DFT results

intermediate of the gas-phase protolysis Pt(MeCp)(CH3)2I + HI → Pt(MeCp)(CH3)I2 + CH4, spin singlet, having only the reactant's Pt-C and the product's H-C among the reacting bonds
functional: ωB97X-D3(BJ)
Pt-C distance (bond that the reaction breaks): 2.51 Å
Pt-C Mayer bond order (bond that the reaction breaks): 0.36
H-I distance (bond that the reaction breaks): 2.83 Å
H-I Mayer bond order (bond that the reaction breaks): 0.11
Pt-I distance (bond that the reaction forms): 3.97 Å
Pt-I Mayer bond order (bond that the reaction forms): 0.13

ordered AlSb0.75As0.25 (space group P-43m), Sn at the As position (Sn_As), alloy with an ordered atomic arrangement
functional: r²SCAN+rVV10 with HSE06 band edges
remark: spin-orbit coupling matters here, and is left out; this method missed its lab check
transition level above valence band (0/-1): 0.41 eV
transition level below conduction band (0/-1): 1.01 eV

anatase titania, Cu at the Ti position (Cu_Ti), total magnetization (μB): 2 for q = -1, 1 for q = -2
functional: HISS
remark: a lower electronic state was found; the host also self-traps holes; such values missed their lab check
emission width at 0 K (hole capture at charge -2): 0.55 eV

a free-standing (100) film of 6 cation layers cut from non-polar orthorhombic (Pbcn) ZrO2, indexed on a 5.0 × 5.6 × 5.2 Å cell, with 1 × (O replaced by 2 F) on each face per 29 Å² cell
functional: r²SCAN+rVV10
remark: not checked against measurements; the Pbcn crystal isn't quite a minimum; the k-mesh can miss a band edge
ionisation energy (mean of both faces): 8.77 eV
electron affinity (mean of both faces): 4.20 eV
calculated band gap (counting any surface states): 4.6 eV

W(CO)6 on the unpassivated (111) face of bixbyite-phase Y2O3, coverage 0.52 × 10¹⁴ cm⁻², molecular state
functional: r²SCAN+rVV10
net Bader charge on the adsorbate: -0.36 e
vacuum level shift on adsorption: 0.33 eV

N2H4* decomposition to NH2NH* and H* on the (321) face of molybdenum carrying 1.8 acetylacetonate groups per square nanometer, 1.67 nm² cell, acac: acetylacetonate
functional: r²SCAN+rVV10//rev-vdW-DF2
remark: the same calculation in rev-vdW-DF2 missed its lab check on clean surfaces' barriers; the layer has a lower arrangement that the search missed; the clean surface's cell may differ in width
energy of the transition state less that on the clean surface, both relative to the gas: 0.02 eV

gas-phase ligand exchange Cu(P(CH3)3)(acac) + AlCl3 → Cu(P(CH3)3)Cl + Al(acac)Cl2, acac: acetylacetonate
functional: ωB97X-D3(BJ)
Cu-O distance (reacting bond in the first reactant): 1.99 Å
Cu-O Mayer bond order (reacting bond in the first reactant): 0.83
Hirshfeld charge on the Cu in the first reactant: 0.29 e
Al-Cl distance (reacting bond in the second reactant): 2.07 Å
Al-Cl Mayer bond order (reacting bond in the second reactant): 1.27
Hirshfeld charge on the Al in the second reactant: 0.54 e

a C vacancy near the interface of Al2O3 on 4H-SiC(0001), 1.4 Å into the 4H-SiC from interface 1, the Si face, (0001), of 4H-SiC against Al2O3, at a site bonded to 4 Si
functional: TASK
remark: one site in one model; the defect moves or rebonds away from this site; not converged with the cell's size; the same calculation in HSE06 missed its lab check
effective correlation energy U (charge +3): -0.29 eV
effective correlation energy U (charge +2): 2.01 eV

oxidative addition reaction IrH(CO)3 + CH4 → IrH2(CH3)(CO)3 in the gas phase
functional: ωB97X-D3(BJ)
Hirshfeld charge on the Ir in the first reactant: -0.10 e
C-H distance (reacting bond in the second reactant): 1.10 Å
C-H Mayer bond order (reacting bond in the second reactant): 1.00
Hirshfeld charge on the C in the second reactant: -0.17 e

β-Si3N4(0001) with 6.0 NH2 and 6.0 NH per nm², band of the N-N stretch of NH2 bonded to N (one mode per cell) at the reacting site after the step N-MoF5* + N2H4 → N-MoF4(NHNH2)* + HF (earlier: MoF6 binds at N-H and loses F as HF; one surface proton had also moved), 1.5 nm² cell
functional: r²SCAN+rVV10
remark: such values missed their lab check in r2SCAN+rVV10; the product may have lower forms
harmonic wavenumber: 1207 cm-1

ZrO2, tetragonal, S.G. P42/nmc, cation sites 6.25% Sr and 6.25% W, no applied stress, one SQS realization with cell contents Zr28Sr2W2O64
functional: r²SCAN+rVV10
remark: not checked against measurements
Hill bulk modulus: 171 GPa
Hill shear modulus: 54 GPa

a single Cu adatom on Al(111) with Ni in a quarter of its top layer
functional: r²SCAN+rVV10
remark: this method missed its lab check on metal adatoms; the clean slab's structure differs between functionals; the added element's arrangement is assumed; one such structure, met by chance
adsorption energy from the free atom, once it has entered or rearranged the surface: -5.429 eV

4H-carborundum (space group P6_3mc), Hg at the Si position (Hg_Si), 4H polytype, charge -2, on the Si site with 4 C at 1.89 to 1.90 Å, atom: Si with 4 C at 1.81 to 1.91 Å, 3.1 Å from the defect
functional: r2SCAN
Bader charge of Si (ground state): 2.75 e
change in the Bader charge of Si (from the perfect crystal): 0.02 e

cassiterite (stannic oxide), interstitial O (O_i), total magnetization (μB): 1 for q = +1, 0 for q = 0
functional: HSE06
mass-weighted displacement ΔQ between the charge states (+1/0): 4.19 amu^½ Å
largest displacement of an atom between the charge states (+1/0): 0.28 Å

the reaction (CH3)2NNH2* → N(CH3)2* + NH2* on Ru(0001) precovered with 2.5 acac per nm², 1.59 nm² cell, acac: acetylacetonate
functional: harmonic transition-state theory on optB88-vdW//rev-vdW-DF2
remark: the same calculation in rev-vdW-DF2 missed its lab check on clean surfaces' barriers; any barrier to entering the layer is left out; may be too fast, as any rise to the separated fragments isn't counted
log10 of the reaction probability per collision from the gas (300 °C, if the layer doesn't block it): 0.0

fluorinated monoclinic HfO2(001), with 7.6 bridging F per nm², Si atom (in C6H15O3Si; bonded to 3 O, and to O of the surface) of reacted Si(OEt)4 (split into C6H15O3Si (on Hf and O) and C2H5O (on Hf)), coverage 0.95 per nm²
functional: HSE06 ΔSCF on r²SCAN+rVV10 geometries
remark: its lab check passed, but had no case like this; one of several forms of this termination; the surface is metastable, as it has a lower form; other products may be lower
core-level Si 2p3/2 binding energy (from the vacuum level of the adsorbate-free surface, calibrated to one measured line): 108.48 eV

otherwise hydrogen-terminated Si(110) surface, band of the Si-H stretch of SiH2 bonded to Ge and Si (2 modes per cell) at the reacting site after the step Si2H6(g) → Si2H5* + H* (at two bonded surface atoms (bare Si and bare Ge)), simulation cell of 1.3 nm²
functional: rev-vdW-DF2
remark: the product may have lower forms
mean length of the stretching bonds: 1.503 Å

gas-phase protolysis Rh(C2H4)2(acac) + PH3 → Rh(C2H4)2(PH2) + Hacac, Hacac: acetylacetone (enol), acac: acetylacetonate
functional: PBE0-D3(BJ)//ωB97X-D3(BJ)
remark: the same calculation in ωB97M-V missed its lab check on transition metals' reaction enthalpies
reaction enthalpy at 298 K: 62.3 kJ/mol

amorphous Ga-Zn-O with Ga:Zn = 2:1, O atom (bonded to 2 Ga and 1 Zn; to 3 Ga and 1 Zn without the defect; 3.01 Å from the defect) at interstitial H (charge +1; as a hydroxyl; nearest metals Zn at 2.4 Å, Zn at 2.5 Å, Ga at 2.6 Å, Zn at 2.7 Å and Ga at 3.0 Å)
functional: r2SCAN
remark: such values missed their lab check; a learned potential made the glass; includes a lasting rearrangement of the glass
quadrupole coupling C_Q of ¹⁷O: -4.03 MHz
field-gradient asymmetry η: 0.72

clean silver (111) surface, ordered monolayer of the amine C18H39N (R-NH2 → RNH2*, R = octadecyl), 5.56 × 10¹⁴ molecules/cm², 2 per cell
functional: rev-vdW-DF2
remark: this kind of calculation missed its lab check; such tilts were far too large; not every molecule is bonded to the surface
mean tilt of the tails from the surface normal: 20.5 degrees

the reaction Si2Cl6* → 2 SiCl3* on Ni/Si-terminated NiSi(111) precovered with 6.9 CO per nm², 1.16 nm² cell
functional: optB88-vdW//rev-vdW-DF2
remark: the same calculation in rev-vdW-DF2 missed its lab check on clean surfaces' barriers; the surface itself rearranges; only an estimate, as no saddle converged; the clean surface's value is doubtful; it binds differently on the clean surface
energy of the transition state less that on the clean surface, both relative to the gas: 1.66 eV

polar orthorhombic (Pca21) HfO2 with Sc on 6.25% of the cation sites and compensating vacancies on 1.56% of the O sites, (001) film at +1% biaxial strain, one quasi-random Hf30Sc2O63 cell, uniform polarization reversal through the tetragonal structure
functional: r²SCAN+rVV10
remark: this method missed its lab check; the tetragonal structure is distorted; real films switch at far lower fields
intrinsic coercive field from the path's steepest slope (forward): 15.8 MV/cm
intrinsic coercive field from the path's steepest slope (backward): 14.8 MV/cm

MnCl2(10-14) slab, reaction Mn(CH3CN)* + 2 Cl* → Mn vacancy + MnCl2(CH3CN)(g) at a top Mn atom (originally bonded to 5 Cl), cell area 1.58 nm²
functional: ωB97M-V//r²SCAN+rVV10
remark: not checked against measurements
desorption energy of the etch product: 3.07 eV

tetragonal perovskite barium titanium oxide, Ca at the Ti position (Ca_Ti)
functional: DD-RSH-CAM
remark: the perfect host is probably unstable at 0 K; a charge may not be stable; set by a bond between the host's own atoms, which hardly bind the guest
transition level above valence band (0/-1): 1.04 eV
transition level below conduction band (0/-1): 3.27 eV

α-AlF3(01-12) at its sixfold site, ligand transfer F* + Al(C2H5)3 → C2H5* + AlF(C2H5)2, which hands C2H5 to a top Al atom (originally bonded to 6 F), 1.92 nm² cell
functional: ωB97M-V//r²SCAN+rVV10
remark: not checked against measurements
energy of the most strongly bound state found (relative to the separated reactants): -2.22 eV

amorphous indium gallium zinc oxide with an atomic ratio of In:Ga:Zn = 1:4:1, metal with a share of the trapped electrons at an O vacancy (charge 0)
functional: HSE06 ΔSCF on r²SCAN geometries
remark: not checked against measurements; a learned potential made the glass; some sites may ionize in a larger cell; some sites include a lasting rearrangement of the glass
core-level In 3d binding-energy shift (relative to its element's mean in the defect-free film, mean over 10 sites where that is In): -0.35 eV
core-level In 3d binding-energy shift (relative to its element's mean in the defect-free film, lowest of 10 sites where that is In): -1.38 eV
core-level In 3d binding-energy shift (relative to its element's mean in the defect-free film, highest of 10 sites where that is In): 0.11 eV
scatter (1σ) of the core-level In 3d binding-energy shift (over 10 sites where that is In): 0.44 eV

Ga_As substitutional defect near the HfO2/GaAs(110) interface, GaAs side of interface 1 (upper (110) face, against HfO2), 3.1 Å deep, coordinated by 4 Ga
functional: r2SCAN
remark: one site in one model; the same calculation in HSE06 missed its lab check
transition level above valence band of GaAs (0/-2): 0.43 eV

the reaction Zr(CH3O)* + H* → Zr* + CH3OH* on Si-terminated ZrSi2(021) (axes c < a < b)
functional: optB88-vdW//rev-vdW-DF2
remark: this method puts whole depositions too far uphill
reaction energy (each species adsorbed separately): 1.97 eV

rutile GeO2 (space group P42/mnm), Cu on Ge's site, charge 0, spin 3/2, about Cs symmetry, nucleus: O with 2 Ge at 1.82 to 1.87 Å and 1 Cu at 1.94 Å, 1.94 Å from the atom with the most spin
functional: DD-PBE0 on HSE06 geometries
isotropic ¹⁷O hyperfine coupling a: -20.5 MHz
axial ¹⁷O hyperfine coupling b (A∥ = a + 2b): -7.59 MHz
quadrupole coupling eQVzz/h of ¹⁷O: 8.35 MHz
net spin on the atom (in its Voronoi cell): 0.129 electrons

wurtzite aluminium nitride (space group P6_3mc), Y–H complex (Y_Al–H_i), charge +1, Cs symmetry, local vibrational mode: the 4th highest of 4, mostly of atoms other than the defect's H, in a phonon gap
functional: r2SCAN
remark: its lab check passed, but had no case like this
isotope shift of the harmonic wavenumber (D in place of the defect's H): -8.6 cm-1
harmonic H/D wavenumber ratio (D in place of the defect's H): 1.014
isotope shift of the harmonic wavenumber (¹⁵N in place of ¹⁴N at an N 1.02 Å from the defect's H): -8.8 cm-1

GaN(10-10), with one NH2 on each top Ga and one H on each top N, N atom (in C6H18HfN3; bonded to 2 C and Hf; one of 3 alike) of the adsorbed product of the step N-H* + Hf(NMe2)4 → N-Hf(NMe2)3* + HNMe2, coverage 1.01 per nm²
functional: PBEsol ΔSCF on r²SCAN+rVV10 geometries
remark: not checked against measurements; the product may have lower forms
core-level N 1s binding-energy shift (relative to N bonded to 2 C and Hf in gaseous Hf(NMe2)4): -1.57 eV

Re on Ta's site in amorphous Ta50C25N25, mean over sites
functional: PBEsol on r²SCAN geometries
remark: not checked against measurements; a learned potential made the glass
substitution energy (against bulk Re and bulk Ta): 1.53 eV